Computed values

tetragonal tantalum phosphide (TaP) in I4_1md, free-standing 0.65 nm thick (112) film, 6 atomic planes, top and bottom surfaces differ, upper one terminated by Ta; DFT (r2SCAN) (remark: magnetic here, unlike the bulk, perhaps spuriously); relaxed interlayer spacing (layers 1 and 2 from the top, negative as they have swapped) -0.038 Å; relaxed interlayer spacing (layers 2 and 3 from the top) 1.997 Å; relaxed interlayer spacing (layers 3 and 4 from the top) 0.426 Å
diamond cubic Si in Fd-3m, Ge on Si's site next to Zn on Si's site, charge -1, spin 1/2, about Cs symmetry, nucleus: Si with 4 Si at 2.36 Å, 5.91 Å from the atom with the most spin, mean of 2 alike; PBEsol on HSE06 geometries (remark: sensitive to the k-mesh); net spin on the atom (in its Voronoi cell) 0.013 electrons
pristine TiN(100) against an amorphous SiO2 surface carrying 4.1 OH groups per nm², initial uptake of WF6 after the inhibitor acetylacetone (enol) (100 Pa; a full layer wherever it stays), precursor gas at 10 Pa; transition-state theory on rev-vdW-DF2//r²SCAN+rVV10 (no better than guessing on published processes) (remark: this method missed its lab check on sticking probabilities; first steps on ideal surfaces, not a film's selectivity; one patch of a glass that a learned potential made; the slab has a lower form; this approach missed its lab check on selectivity; uptake on TiN(100) may be too high); log10 of the uptake rate on TiN(100) over that on SiO2 (250 °C) -12.3; log10 of the uptake rate on TiN(100) over that on SiO2 (400 °C) -9.6
aqueous conversion of [Ni(C4H4O6)(H2O)5] (octahedral, triplet, ligand bound by 1 carboxyl O, protonated at alcohol O ×2) to [Ni(C4H4O6)(H2O)4] (octahedral, triplet, ligand bound by 2 carboxyl O, protonated at alcohol O ×2), balanced by liquid water; ligand, in any protonation state: L-tartrate; LC-ωPBE-D3(BJ)/SMD//B3LYP-D4 with no outer waters (remark: not checked against measurements); standard Gibbs energy change at 25 °C 6.1 kJ/mol